Calculated properties

Formula  Symmetry  Theory  ΔH_f [eV/atom]
MgZrF6  R-3  r2SCAN+rVV10  -4.0
AgHgSI  P212121, #19  r2SCAN+rVV10  -0.3
Ra2BaI6  I4/mmm, #139  r2SCAN+rVV10  -2.0
Ba3Se2Cl2  R-3m  r2SCAN  -2.6
ordered Ba0.45Sr0.55O  R-3m, #166  r2SCAN  -2.9
Mg2FeO4  C2/m, #12  r2SCAN+U  -2.3
K3NiO3  C2/m, #12  r2SCAN+rVV10  -1.4
Ba4Ti3SiO12  R-3m, #166  r2SCAN  -3.3